Calculated properties

HSE gives Ge5C [P3m1] (remark: without LO-TO splitting) a highest-frequency Γ mode without LO–TO splitting of 650 cm-1.
GGA-PBEsol predicts that LaMn2AlGaB [P4mm] (remark: without LO-TO splitting) has a highest-frequency Γ mode without LO–TO splitting of 659 cm-1.
r²SCAN predicts that Mg7S2Se3Te2 [R3m] (biaxially strained by +1% in the (0001) plane) (remark: without LO-TO splitting) has a highest-frequency Γ mode without LO–TO splitting of 386 cm-1.
GGA-PBEsol predicts that Sr2RuGa [R3m] (remark: without LO-TO splitting) has a highest-frequency Γ mode without LO–TO splitting of 243 cm-1.